Calculations on TiNb₂SiGe₅ [C2] with r²SCAN yield a mean distance from Ge to its 10 nearest neighbours of 2.771 Å and a mean distance from Si to its 10 nearest neighbours of 2.758 Å. With BEEF-vdW, we obtain for La_{Sr} in Ba₅Sr₄Ca₄ [P1̄] (1 of 8 replaced) a density of states within about 0.4 eV of the Fermi level of 1.557 states/eV per atom. Calculations on a (100)-oriented film of CaAu₂In₂ (ca. 9 Å thick, in the ordered crystal's own setting, outermost In sites occupied by Sn) with r²SCAN yield a work function of 4.17 eV. Calculations on the (010) facet of Ga₃AlBAs₅ [Cm] (3.9 Å thick) with mBEEF (remark: doubtful: it includes the strain energy of another functional's geometry) yield a surface energy of 0.51 J/m2. With HISS, we obtain for the (100) facet of NbRh₅ [Cmmm] (7.7 Å thick) a density of states within about 0.2 eV of the Fermi level of 0.778 states/eV per atom. With r²SCAN, we obtain for Hf_{Fe} in L12 Fe₃Pt [Pm3̄m] (1 of 24 replaced) (remark: doubtful: the cells may differ in a second way, such as a distortion that only some of them made, so their differences needn't come from the stated change) a density of states within about 0.4 eV of the Fermi level of 0.709 states/eV per atom, a spin polarisation near the Fermi level of -68.96 %, a net spin moment of the cell of 69.83 μB and a largest spin moment on one atom of 3.284 μB. With HSE06+D3, we obtain for a sheet of ZrTiS4 [P2/m] (1 layer) a mean distance to the nearest neighbour of 2.450 Å, a height between the outermost atoms of 2.881 Å, a lattice constant a of 3.536 Å and a lattice constant b of 6.127 Å. With LDA, we obtain for Au substituting for Ni (site 2 of 2) in Pt2Ni3Cu5 [P-6m2] (16.7% Au) a density of states within about 0.4 eV of the Fermi level of 0.901 states/eV per atom and a largest spin moment on one atom of 0.013 μB.